trigonal NpHgGeI₆ (P312) by hybrid DFT (HSE06) -> calculated band gap E_g 0.70 eV
hexagonal PdDySb (P6₃mc) by DFT (r2SCAN) -> bulk resistivity times mean free path along the axis where the product is largest 211 ×10⁻¹⁶ Ω m²
trigonal GaTlSiO₄ (P31c) by hybrid DFT (HSE06) -> calculated band gap E_g 5.30 eV
monoclinic Al₂Sr₂GeO₇ (P2₁) by r²SCAN+SOC -> r²SCAN energy gap with spin-orbit interaction 4.31 eV